Formula & Space group & System & Theory & Remark & Formation energy from the elements [eV/atom] & lab value \\
\hline
D022 titanium trialuminide & - & - & r2SCAN-L & - & -0.43 & formation enthalpy -34 kcal/mol \\
cadmium zirconate (CdZrO$_{3}$) & Pnma & - & DFT (r2SCAN) & - & -2.71 & - \\
LuNaPoTe & R3m & 1/1 superlattice & PET-MAD-S 1.6 (machine-learned potential) & - & -1.36 & - \\
In$_{3}$P$_{2}$As & Pmm2 & - & DFT-LDA & doubtful: it includes the strain energy of another functional's geometry & -0.21 & - \\
InScLaN$_{3}$ & P2/m & - & MACE-MPA-0 (machine-learned potential) & - & -0.89 & - \\
In2CO & I-42d & - & SOGGA & - & -0.14 & - \\
silver astatide (AgAt) & F$\bar{4}$3m & - & LDA+SOC & - & 0.08 & - \\
Zn$_{2}$Pt$_{2}$Ba & I4/mmm & - & DFT (PBEsol) & - & -0.59 & - \\
ordered In$_{1.5}$Al$_{0.5}$P & Ibam & - & r2SCAN+SOC & - & -0.09 & - \\
InSnSb & P3m1 & - & DFT (r2SCAN) & - & -0.01 & - \\
HgPtW & P4/nmm & - & DFT (r2SCAN) & - & -0.03 & - \\
Sn$_{2}$Cu & Fm$\bar{3}$m & - & vdW-DF-cx & - & -0.01 & - \\
V$_{2}$ScLuO$_{8}$ & I$\bar{4}$m2 & - & DFT (PBEsol) & - & -2.99 & - \\
In$_{2}$Ir & Fm$\bar{3}$m & - & DFT (r2SCAN) & - & -0.29 & - \\
ordered W$_{0.75}$Mo$_{0.25}$ & Pm$\bar{3}$n & - & DFT (PBEsol) & - & 0.11 & - \\
Al$_{2}$Cu$_{2}$Se$_{3}$Te & C2 & - & PET-MAD-S 1.6 (machine-learned potential) & - & -0.66 & - \\
InGaAlAs3 & C2221 & - & DFT (PBEsol) & - & -0.31 & - \\
Cd3SbBr3 & Pm & - & DFT (PBEsol) & - & -0.59 & - \\
CsBrCl2 & R-3m & - & DFT-LDA & - & -1.39 & - \\
KLuO$_{2}$ & R$\bar{3}$m & - & MACE-MPA-0 (machine-learned potential) & - & -2.72 & - \\
YAlAs2 & P3m1 & - & MACE-MPA-0 (machine-learned potential) & - & -0.63 & - \\
PtZrGe & P6$_{3}$mc & - & DFT (PBEsol) & - & -1.01 & - \\
W$_{3}$ZrSe$_{7}$Te & P3m1 & - & HSE06+D3(BJ) & - & -0.69 & - \\
Au$_{2}$V & Cmcm & - & MACE-MPA-0 (machine-learned potential) & - & 0.02 & - \\